Simulation summary

GGA-PBE predicts that α-beryllium oxide (-0.5% (0001) biaxial strain) has an E(ε) − E(0) of 0.730 meV/atom and a mean in-plane stress (negative in compression) of -2.637 GPa. GGA-PBEsol gives GeSiC2 [P-4m2] (+2% biaxial strain in the (100) plane, other dimensions held) an E(ε) − E(0) of 13.74 meV/atom and a mean in-plane stress (negative in compression) of 9.804 GPa.